With PET-MAD-S 1.6 (machine-learned potential), we obtain for BiInAuAgSn in P3m1, #156 a volume of 28 Å³ per atom.
With GGA-PBEsol, we obtain for ScTaN2 in P63/mmc a volume of 11 Å³ per atom.